Computed values

Calculations on HgLa2Ge2 [P4/mbm] with r2SCAN yield an interband ε2 (0.5 eV) of 32, an interband ε2 (0.75 eV) of 23, an interband ε2 (1 eV) of 23, an interband ε2 (1.25 eV) of 26, an interband ε2 (1.5 eV) of 24 and an interband ε2 (2 eV) of 20.
With r2SCAN, we obtain for Sn2AlAu5 [C2/m] an electrons per atom (filled shells, Sn 5p) of 2.6 and a band centre from the Fermi level (filled shells, Sn 5p) of -3.73 eV.
Calculations on PaSr2Li3Se6 [C2/m] with r2SCAN+rVV10 shifted to the HSE06 gap yield a refractive index at 589 nm (along b) of 2.48, a refractive index at 589 nm (at 9° from a) of 2.48 and a refractive index at 589 nm (nearly perpendicular to the ab plane) of 2.49.
Calculations on Cu3RaO4 [Cmmm] with r2SCAN+U yield a mean Bader charge (Ra) of 1.63 e, a mean Bader charge (Cu) of 1.08 e and a mean Bader charge (O) of -1.22 e.
With r2SCAN, we obtain for Ag6ScCa [C2/m] a unscreened plasma energy of free electrons of 4.63 eV, a least unscreened plasma energy over polarisations of 4.05 eV, a lowest plasmon of 9.49 eV, a plasmonic quality −ε1/ε2 at 633 nm of 0.49, a sunlight absorbed by an opaque piece of 35 % and a daylight through a 10 nm film of 35 %.
Calculations on La2PdAgZn4 [Amm2] with r2SCAN yield an interband ε2 (0.5 eV) of 73, an interband ε2 (0.75 eV) of 52, an interband ε2 (1 eV) of 41, an interband ε2 (1.25 eV) of 27, an interband ε2 (1.5 eV) of 22 and an interband ε2 (2 eV) of 21.
With r2SCAN, we obtain for Sr2MnGaS5 [P1] a shear modulus of 26.6 GPa, a Young's modulus of 67.2 GPa, a Poisson ratio of 0.26, a density of 3.77 g/cm³, a hydrostatic bulk modulus of 47.1 GPa and a universal anisotropy index of 0.55.
With r2SCAN, we obtain for Cu4ZrY3 [P4/mmm] a reflectance (450 nm) of 36 %, a reflectance (550 nm) of 42 %, a reflectance (633 nm) of 47 % and a reflectance (650 nm) of 49 %.
With r2SCAN + spin-orbit coupling, we obtain for C16H14O4S2 [P-1] a valence spin splitting of 0.00 meV, a valence spin splitting coefficient α of 0.00 eV Å, a conduction spin splitting of 0.00 meV and a conduction spin splitting coefficient α of 0.00 eV Å.
With r2SCAN, we obtain for Rh2MgY [Fm-3m] a unscreened plasma energy of free electrons of 5.37 eV, a lowest plasmon of 11.96 eV, an interband onset of 0.41 eV, a plasmonic quality −ε1/ε2 at 633 nm of 0.28, a sunlight absorbed by an opaque piece of 38 % and a daylight through a 10 nm film of 29 %.
With r2SCAN+rVV10 shifted to the HSE06 gap, we obtain for BiTl2RbBr6 [R3] a refractive index at long wavelengths of 2.02, an electronic permittivity of 4.08, a refractive index at 589 nm of 2.11, a birefringence at long wavelengths of 0.031, a birefringence at 589 nm of 0.036 and a Abbe number of 15.
Calculations on InFeNb2 [P4/mmm] with r2SCAN yield a mean Bader basin volume (Nb) of 16.3 Å³, a mean Bader basin volume (Fe) of 14.1 Å³ and a mean Bader basin volume (In) of 21.6 Å³.